Q: What does r²SCAN give for ordered CuSn0.75Si0.25P2 (C2, #5)?
A: The theoretical bandgap energy is 0.00 eV.